Computed values

A surface Si atom (bonded to 3 Si, and to S of the adsorbate; 0.5 Å below the adsorbate-free surface's top heavy atom) beside intact adsorbed H2S on bare Si(100), with buckled dimers (p(2×2)) (coverage 0.85 per nm²) was studied in r²SCAN ΔSCF on r²SCAN+rVV10 geometries (remark: its lab check passed, but had no case like this; at best metastable, as a reacted form is lower), where its core-level Si 2p3/2 binding energy (from the vacuum level of the adsorbate-free surface, calibrated to one measured line) equals 104.94 eV, its core-level Si 2p3/2 binding-energy shift (relative to the substrate's own line) equals 0.69 eV, its initial-state part of the Si 2p3/2 shift (relative to the substrate's own line) equals 0.62 eV and its final-state (screening) part of the Si 2p3/2 shift (relative to the substrate's own line) equals 0.07 eV.
Within r²SCAN ΔSCF on r²SCAN+rVV10 geometries, a Si atom (in Cl2HSi; bonded to H and 2 Cl, and to O of the surface) of the adsorbed product of the step O-H* + SiHCl3 → O-SiHCl2* + HCl on amorphous SiO2 with 4.1 OH groups/nm² (adsorbed at a surface density of 0.69 × 10¹⁴ per cm²) (remark: its lab check passed, but had no case like this; one small patch, and a learned potential made the glass; the surface is metastable, as it has a lower form; the product may have lower forms) is found to have a core-level Si 2p3/2 binding energy (from the vacuum level of the adsorbate-free surface, calibrated to one measured line) of 109.06 eV, a core-level Si 2p3/2 binding-energy shift (relative to the substrate's own line) of 0.20 eV, an initial-state part of the Si 2p3/2 shift (relative to the substrate's own line) of 0.28 eV and a final-state (screening) part of the Si 2p3/2 shift (relative to the substrate's own line) of -0.08 eV.